Compound  Method  Remark  ETS (through-sheet penetration, free atom = 0) [eV]
one Ti atom on free-standing monolayer 1T-PtS2 with one S vacancy in the upper face  HSE06+rVV10 on r2SCAN+rVV10 geometries  the same calculation in r2SCAN+rVV10 missed its lab check; the top is a crossing of two electronic states  -3.44